Computed values

crystal	functional	remark	result
intergranular diffusion of Cl along the Σ5 (210)[001] symmetrical tilt boundary in fcc Rh	r2SCAN	this method missed its lab check	diffusion activation energy along [001], including any defect formation 0.96 eV; diffusion activation energy along [1-20], including any defect formation 1.70 eV; change in diffusion activation energy from bulk to boundary (direction of lowest activation energy) -1.77 eV; Qgb,min − Q_bulk + E_seg -3.32 eV
Zr diffusion along the Σ7 (21-30)[0001] symmetric tilt grain boundary in hcp Ru	r2SCAN	this method missed its lab check	diffusion activation energy along [0001], including any defect formation 3.88 eV; diffusion activation energy along [4-510], including any defect formation 5.07 eV